{"formula": "BiAgTl2Br6", "sg": "#14", "xc": "r²SCAN+rVV10", "volume [Å³/atom]": 31.8}
{"formula": "C16H12N4O22Rb2U", "sg": "P-1", "xc": "r²SCAN+U shifted to the HSE06 gap", "refractive index at 589 nm (at 25° from a)": 1.57, "refractive index at 589 nm (at 23° from b)": 1.73, "refractive index at 589 nm (at 20° from c)": 1.80}
{"formula": "Ga2Al3", "sg": "R-3m", "xc": "r²SCAN", "states at the Fermi level per eV per atom of its element (Ga 4s)": 0.13, "states at the Fermi level per eV per atom of its element (Ga 4p)": 0.25, "states at the Fermi level per eV per atom of its element (Al 3p)": 0.24}
{"formula": "VNb2Ti2B6", "sg": "#65", "xc": "r²SCAN", "mean Bader charge (Ti) [e]": 1.40, "mean Bader charge (Nb) [e]": 0.92, "mean Bader charge (V) [e]": 1.30, "mean Bader charge (B) [e]": -0.99}